DFT results

According to GGA-PBEsol, cubic perovskite CsCaBr3 (Pm-3m) (remark: without LO-TO splitting) has a highest phonon wavenumber at q = 0 (without LO–TO splitting) of 207 cm-1.